{"formula": "gallium(III) phosphide", "sg": "F-43m, no. 216", "case": "gallium recoil atom, E_PKA = 9.95 eV, single run, coordination 4 P, 144-atom box, 0 K, recoil angle ≈3° to [-1-1-1] and 68° to a PKA-to-neighbor bond vector, impact parameter b = 2.1 Å for P 4.0 Å ahead", "xc": "r²SCAN molecular dynamics", "potential energy relative to the perfect crystal at 58.98 fs [eV]": 6.15, "potential energy relative to the perfect crystal at 87.47 fs [eV]": 7.19, "potential energy relative to the perfect crystal at 129.21 fs [eV]": 8.09, "potential energy relative to the perfect crystal at 197.04 fs [eV]": 8.35, "potential energy relative to the perfect crystal at 290.95 fs [eV]": 8.08, "potential energy relative to the perfect crystal at 437.05 fs [eV]": 7.81}
{"formula": "w-ZnO:Ca with Ca at 25% of cation sites", "case": "(0001) film, biaxial strain ε = +2%, one quasi-random cation arrangement in a Zn36Ca12O48 cell", "xc": "r²SCAN+rVV10", "crystallographic density [g/cc]": 4.823, "effective polar phonon frequency perpendicular to c [cm^-1]": 380, "effective polar phonon frequency along the c axis [cm^-1]": 314}
{"formula": "bare Au(111)", "case": "C atom (in C2H6Al; bonded to 3 H and Al; one of 2 alike) of the adsorbed product of the step AlMe3 → AlMe2* + Me*, coverage 0.86 per nm²", "xc": "r²SCAN ΔSCF on r²SCAN+rVV10 geometries", "remark": "not checked against measurements; the real surface's full reconstruction is left out; the product may have lower forms", "C 1s CLS (reference: C bonded to 3 H and Al in TMAl gas, WF of the adsorbate-free surface added) [eV]": -1.51, "initial-state part of the C 1s shift (relative to C bonded to 3 H and Al in gaseous AlMe3, after adding the adsorbate-free surface's work function) [eV]": 0.68, "final-state (screening) part of the C 1s shift (relative to C bonded to 3 H and Al in gaseous AlMe3, after adding the adsorbate-free surface's work function) [eV]": -2.19}
{"formula": "Ni2Si", "sg": "Pnma", "case": "interstitial Pt", "xc": "DFT-r2SCAN", "remark": "not checked against measurements; it pushes an atom of Ni off its site", "dissolution energy of Pt, referenced to bulk Pt [eV]": 3.04}
{"formula": "α-quartz germania", "case": "pair made of a germanium monovacancy and an oxygen monovacancy (V_{Ge}–V_{O}), charge +1, spin 1/2, about C1 symmetry, nucleus: Ge with 4 O at 1.74 to 1.77 Å, 1.77 Å from the atom with the most spin", "xc": "DFT-HSE06", "remark": "the isotropic part lacks core polarization", "smallest-magnitude principal value of the ⁷³Ge hyperfine tensor [MHz]": 25.7, "⁷³Ge principal hyperfine coupling constant of intermediate magnitude [MHz]": 27.0, "principal ⁷³Ge HFCC of greatest magnitude [MHz]": 28.1}
{"formula": "HfO2 (amorphous, 6.7 surface OH per nm²)", "case": "surface Hf atom (bonded to 6 O, and to O of the adsorbate; 1.5 Å below the adsorbate-free surface's top heavy atom) beside intact adsorbed HCHO, adsorbed at an areal density of 0.84/nm²", "xc": "r²SCAN+rVV10", "remark": "one small patch, and a learned potential made the glass; at best metastable, as a reacted form is lower; a bond of the surface opens", "smallest bond length d(Hf–O) [angstrom]": 2.03, "largest bonded Hf–O distance [angstrom]": 2.44, "length of the Hf-O bond to the adsorbed species [angstrom]": 2.09}
{"formula": "amorphous Al2O3 capped with amorphous HfO2", "case": "Al atom (bonded to 5 O at 1.71 to 2.10 Å; 3.3 Å from the defect's centre; 0.9 Å into the amorphous Al2O3 from the interface) at an O vacancy with added F (charge +1; 0.1 Å into the amorphous Al2O3 from the interface) in a stack", "xc": "HSE06 ΔSCF", "remark": "atoms' shifts narrowly missed their lab check; one small model of the interface; includes a wider rearrangement of the stack; atoms move off their sites; the frozen core made Al's shifts 12% off in test molecules", "Al 2p core-electron binding energy shift (ΔCEBE), zeroed at the interior average of the amorphous Al2O3 film without the defect [eV]": -0.38}
{"formula": "(0001)-oriented Co coated with Co by thermal ALD (Co(EtCp)2, then O2)", "case": "doses: 10 Pa for 2 s then 100 Pa for 10 s, with 5 s purges", "xc": "a mean-field microkinetic model on rev-vdW-DF2 (worse than guessing on published processes)", "remark": "this model missed its lab check; the growth of metal is probably false, as such processes give oxides; may miss an oxide, with no Hubbard U; the model has no sink for the precursor's carbon, so any that stays limits growth; no sign that the precursor is stable; saturation is unsure, as dense layers rebuild the surface; rests on which adsorbates are assumed to crowd each other; the precursor may go on decomposing, so the real window may end far lower; the film may be impure", "highest temperature of the ALD window, scanned from 50 to 400 °C [°C]": 400}
{"formula": "molybdenum", "sg": "Im-3m, no. 229", "case": "(100) cleavage through a layer of substitutional Ir on Mo sites, iridium sheet concentration 2.52/nm², equivalent to 1 in every 4 primitive planar cells, neutral supercell, split at an interlayer distance of 1.58 Å", "xc": "r²SCAN+rVV10 on r²SCAN geometries", "remark": "not checked against measurements; r2SCAN probably overstates the clean faces' magnetism", "change in the work of rigid separation from the pure host value, per iridium atom [eV]": -1.40, "maximum traction under rigid separation (estimated at the r2SCAN peak-traction opening) [GPa]": 41.5, "relative shift of the maximum traction from the pure-crystal value, estimated at the opening of maximum traction in r2SCAN [%]": -6.9}
{"formula": "pristine anatase TiO2(101)", "case": "ordered monolayer of the carboxylic acid C7H5F9O2 (R-COOH → RCOO* + H*, R = 1H,1H,2H,2H-perfluorohexyl, H* on a surface anion), packing density 2.58 molecules/nm², 1 per supercell", "xc": "r²SCAN+rVV10 on rev-vdW-DF2 geometries", "remark": "this kind of calculation missed its lab check; such changes were mostly too negative", "work function change upon coating (vacuum level shift, no band bending) [eV]": 0.06}
{"formula": "Ru/Si-terminated CsCl-type RuSi(110) precovered with 12.3 O per nm², with SiH2Cl2 adsorbed", "case": "cell cross-section 0.97 nm^2", "xc": "r²SCAN+rVV10//rev-vdW-DF2", "remark": "the same calculation in rev-vdW-DF2 missed its lab check on clean surfaces; the surface itself rearranges; it may split as it lands; the layer has a lower arrangement that the search missed; the search may have missed a lower arrangement of the layer; may include a further rebuilding of the surface", "surface binding energy of the adsorbate, Eb (negative if bound) [eV]": -0.47}
{"formula": "a-InGaZnO (In:Ga:Zn = 10:1:1)", "case": "O atom (bonded to 4 In; 2.90 Å from the defect) at an O vacancy (charge 0; the missing O was bonded to 3 In and 1 Ga; nearest metals Ga at 1.7 Å, In at 1.9 Å, In at 2.4 Å, In at 2.9 Å and In at 3.5 Å)", "xc": "DFT-r2SCAN", "remark": "not checked against measurements; a learned potential made the glass; with the core hole its sign may differ", "initial-state contribution to the O 1s binding energy shift from the average over O atoms in the defect-free film [eV]": 0.30, "initial-state O 1s core-level binding energy shift relative to the same atom in the defect-free structure [eV]": 0.05}
{"formula": "a-InGaZnO (In:Ga:Zn = 1:3:6)", "case": "Ga atom (bonded to 4 O; 4.00 Å from the defect) at an O vacancy with one H 2.5 Å away (charge -1; as H on metal; the missing O was bonded to 1 Ga and 2 Zn; the metals nearest to the vacant site are Zn at 1.3 Å, Ga at 1.7 Å, Ga at 2.8 Å, Zn at 2.9 Å and Zn at 3.4 Å)", "xc": "HSE06 on r²SCAN geometries", "remark": "such values missed their lab check; a learned potential made the glass; metals trap two of the electrons, and in HSE06 such forms are almost never as stable as charge +1", "⁷¹Ga quadrupolar coupling constant C_Q [MHz]": 10.6}
{"formula": "near-interfacial O_i defect in an a-HfO2/a-In2O3 stack", "case": "a-In2O3 side, 1.4 Å from interface 1, nearest neighbors 2 In and 1 O (q = +2), 4 In (q = -2)", "xc": "TASK", "remark": "one site in one model; the glass itself may hold the carrier; not converged with the cell's size; the same calculation in HSE06 missed its lab check", "Fermi level above the amorphous In2O3 VBM at which charge states 0 and -2 have equal formation energy [eV]": 0.88}
{"formula": "surface reaction CCO_ads → CO_ads + C_ads over Rh(100)", "xc": "harmonic transition-state theory on optB88-vdW//rev-vdW-DF2", "remark": "the same calculation in rev-vdW-DF2 missed its lab check on barriers", "decadic logarithm of the forward rate coefficient in s⁻¹ at 200 °C": 7.6, "decadic logarithm of the forward rate coefficient in s⁻¹ at 300 °C": 8.5, "decadic logarithm of the forward rate coefficient in s⁻¹ at 400 °C": 9.1, "log₁₀(k_−1/s⁻¹), reverse step, per site with θ = 1 for each reacting adsorbate, T = 300 °C": -0.7}
{"formula": "bixbyite indium(III) oxide", "case": "tellurium incorporated on the oxygen sublattice (Te_{O}), charge +1, spin 1/2, about C1 symmetry, nucleus: Te with 1 O at 2.25 Å and 4 In at 2.55 to 3.06 Å, part of the defect and with the most spin", "xc": "DD-PBE0 on HSE06 geometries", "remark": "this charge is never the stable one", "spin-up minus spin-down electron count in the atom's Voronoi cell [electrons]": 0.353}
{"formula": "Hf0.5Zr0.5O2 (monoclinic, P21/c) with an Se anion-site fraction of 6.25%", "case": "zero stress, one Hf16Zr16O60Se4 special quasirandom structure (SQS)", "xc": "r²SCAN+rVV10", "average clamped static dielectric constant": 21.8, "lowest principal clamped static permittivity ε^S": 17.8, "ε2^S (static, ε1^S ≤ ε2^S ≤ ε3^S, principal values)": 23.3, "largest principal low-frequency dielectric constant, clamped (fixed strain)": 24.1}
{"formula": "IrAl", "sg": "Pm-3m", "case": "Cd migration by the vacancy mechanism, on Ir's site, paired with a vacancy of Ir", "xc": "RPBE on r²SCAN geometries", "remark": "the same calculation in r2SCAN missed its lab check; an upper bound", "activation energy of diffusion at a fixed vacancy concentration [eV]": 4.13}
{"formula": "GaP (F-43m) with O on 1.56% of the P sites (3.9×10²⁰ cm⁻³)", "case": "periodic array of neutral dopants, at the undoped r2SCAN lattice, no spin-orbit coupling", "xc": "LAK on r²SCAN geometries", "remark": "not checked against measurements", "energy separation of the L valley from the lowest conduction band minimum in the undoped crystal [eV]": 0.229, "conduction valley shift (EL − Ec)_doped − (EL − Ec)_undoped [eV]": 0.003, "CBM-referenced Gamma-valley energy of the dopant-free host [eV]": 0.660, "dopant-induced change in the offset of the zone-center conduction valley from the band edge [eV]": 0.009}
{"formula": "α-aluminum oxide", "case": "pair made of gallium incorporated on the aluminum sublattice and hafnium incorporated on the aluminum sublattice (Ga_{Al}–Hf_{Al}), charge 0, spin 1/2, about C3 symmetry, nucleus: Al with 6 O at 1.80 to 2.00 Å, 2.91 Å from the atom with the most spin, mean of 3 alike", "xc": "PBEsol on HSE06 geometries", "remark": "this charge is never the stable one; the isotropic part lacks core polarization", "isotropic ²⁷Al HFCC [MHz]": -3.32, "²⁷Al dipolar hyperfine coupling b (A∥ = a_iso + 2b) [MHz]": 0.50}
{"formula": "orthorhombic Hf0.5Zr0.5O2(100) on amorphous SiO2", "case": "Zr atom (bonded to 6 O at 2.04 to 2.43 Å and 1 Zr at 3.28 Å; 2.0 Å from the defect's centre; 4.2 Å into the orthorhombic Hf0.5Zr0.5O2 from the interface) at an O vacancy (charge -2; 5.9 Å into the orthorhombic Hf0.5Zr0.5O2 from the interface) in a stack", "xc": "r²SCAN ΔSCF on HSE06 geometries", "remark": "atoms' shifts narrowly missed their lab check; one small model of the interface; the alloy is an ordered stand-in", "Zr 3d CLS referenced to the mean line inside the orthorhombic Hf0.5Zr0.5O2 without the defect [eV]": -2.27}
{"formula": "bare β-Si3N4(10-10)", "case": "surface N atom (bonded to 2 Si, and to In of the adsorbate; level with the adsorbate-free surface's top heavy atom; one of 2 alike) beside reacted InMe3 (split into CH3In (on N) and 2 × CH3 (on Si)), coverage 0.76 per nm²", "xc": "PBEsol ΔSCF on r²SCAN+rVV10 geometries", "remark": "its lab check passed, but had no case like this; other products may be lower", "N 1s core ionization energy (relative to the vacuum level of the surface with no adsorbate, calibrated using one experimental peak) [eV]": 402.64, "N 1s relative binding energy (substrate line set to zero) [eV]": -1.02}
{"formula": "interstitial hydrogen in amorphous indium tungsten zinc oxide (In:W:Zn = 3:1:2)", "case": "q = -1, d(H–In) = 1.91 Å, 2.28 Å, d_min(H···O) = 2.73 Å", "xc": "DFT-r2SCAN", "remark": "a learned potential made the glass; this method's wavenumbers just missed their lab check", "highest harmonic wavenumber of H [cm^-1]": 1230, "Bader charge of the hydrogen atom [e]": -0.50}
{"formula": "Si(OEt)4 adsorbed on a free monolayer of WS2", "case": "undissociated, 0.72 molecules/nm²", "xc": "rev-vdW-DF2//r²SCAN+rVV10", "remark": "not checked against measurements", "adsorption energy, negative when adsorption is favourable [eV]": -0.70}